Computed values

Formula & Space group & Case & measured & Functional & Result \\
\hline
hexagonal Ti₃Se₄ & No. 176 & Cl at the Se position (4-fold site), substituted fraction x = 1/16 & - & HSE06 & DOS near E_F (about ±0.4 eV) 0.376 states/eV per atom \\
trigonal Nb₃Mn₇FeIn & No. 156 & - & - & r2SCAN+SOC & DOS near E_F (about ±0.4 eV) 1.175 states/eV per atom \\
tetragonal Ni₅GaAs & No. 123 & Si at the As position, substituted fraction x = 1/4 & - & HSE06 & DOS near E_F (about ±0.4 eV) 0.261 states/eV per atom \\
cubic Au₇Bi & No. 225 & - & - & r2SCAN+D3(BJ)-ATM+SOC & DOS near E_F (about ±0.4 eV) 0.337 states/eV per atom \\
cubic Sr₃Ta₄O₁₂ & No. 204 & neutral N at an interstitial site, 38-atom supercell & - & HSE06 & DOS near E_F (about ±0.4 eV) 0.075 states/eV per atom \\
monoclinic Ru₃Pt₄NiAl₄ & No. 8 & - & - & HSEsol & DOS near E_F (about ±0.4 eV) 0.494 states/eV per atom \\
orthorhombic Ta₅Al₃ & No. 69 & neutral B at an interstitial site, 32-atom supercell & - & HSE06 & DOS near E_F (about ±0.4 eV) 0.372 states/eV per atom \\
triclinic In₅AlN₅As & No. 1 & - & - & HSE06 & DOS near E_F (about ±0.4 eV) 0.052 states/eV per atom \\
tetragonal TaPt₉Ga₂ & No. 123 & Si at the Ga position, substituted fraction x = 1/8 & - & HSE06 & DOS near E_F (about ±0.4 eV) 0.314 states/eV per atom \\
B1 UAs & - & - & ordered moment = 2.2 μB (NaCl type, for U, low-temperature f1A magnetic phase, neutron diffraction) & rVV10 & DOS near E_F (about ±0.4 eV) 2.717 states/eV per atom; spin polarization near E_F 76.96 %; largest single-site spin moment (m_max) 2.171 μ_B \\
hexagonal Nb₂NiAl₃ & No. 194 & neutral Al-on-Nb antisite, 36-atom supercell & - & r2SCAN & DOS near E_F (about ±0.4 eV) 0.482 states/eV per atom \\
tetragonal Ca₂RuIr₃Si₄ & No. 115 & - & - & LDA & DOS near E_F (about ±0.4 eV) 0.462 states/eV per atom \\
tetragonal Ca₂PdIn₈ & No. 123 & Ti at the Ca position, 12.5% Ti doping & - & OFR2 & DOS near E_F (about ±0.4 eV) 0.433 states/eV per atom \\
hexagonal Mg₂Ga & No. 189 & - & - & SCAN & DOS near E_F (about ±0.4 eV) 0.391 states/eV per atom \\
cubic MoCo₂Al & No. 225 & neutral Co-on-Mo antisite, 32-atom supercell & - & LDA & DOS near E_F (about ±0.4 eV) 1.143 states/eV per atom; spin polarization near E_F -16.12 %; total magnetization of the cell 18.7 μ_B; largest single-site spin moment (m_max) 1.607 μ_B \\
HfAgZn & I4mm & neutral H interstitial, 27-atom cell & - & vdW-DF-C09 & DOS near E_F (about ±0.4 eV) 0.688 states/eV per atom \\
tetragonal SrLaAs₂O₈ & No. 82 & Pb at the As position (site 1 of 2), substituted fraction x = 1/4 & - & OFR2 & DOS near E_F (about ±0.4 eV) 0.847 states/eV per atom \\
cubic YPo & No. 225 & Bi at the Po position, 25% Bi doping & - & HSE06 & DOS near E_F (about ±0.4 eV) 0.495 states/eV per atom \\
rhombohedral Ti₆VMoC₄ & No. 160 & neutral O at an interstitial site, 24-atom supercell & - & HSE12s & DOS near E_F (about ±0.4 eV) 0.511 states/eV per atom \\
cubic YZrMo₄ & No. 216 & neutral Mo vacancy defect, 24-atom supercell & - & HSE06 & DOS near E_F (about ±0.4 eV) 0.777 states/eV per atom \\
tetragonal Mg₂WRh₃ & No. 123 & neutral O at an interstitial site, 24-atom supercell & - & PBEsol & DOS near E_F (about ±0.4 eV) 0.596 states/eV per atom \\
Ta2Nb4Si5 & C2/c & - & - & SG4 & DOS near E_F (about ±0.4 eV) 0.509 states/eV per atom \\
Ti2Rh9Zn & P4/mmm & neutral Rh-on-Ti antisite, 48-atom cell & - & optPBE-vdW & DOS near E_F (about ±0.4 eV) 0.951 states/eV per atom \\
orthorhombic MgLa₂Sn₈ & No. 65 & Sb at the Sn position (site 2 of 3), substituted fraction x = 1/24 & - & r2SCAN & DOS near E_F (about ±0.4 eV) 0.519 states/eV per atom \\